Calculations on TaNb$_3$N$_4$O$_4$ [Cm] with r2SCAN yield a mean interatomic distance between tantalum and its 6 nearest neighbouring atoms of 2.067 Å and a mean interatomic distance between niobium and its 6 nearest neighbouring atoms of 2.058 Å.
With r2SCAN, we obtain for BaGaTaO$_5$ [C2/c] a mean interatomic distance between tantalum and its 6 nearest neighbouring atoms of 1.990 Å.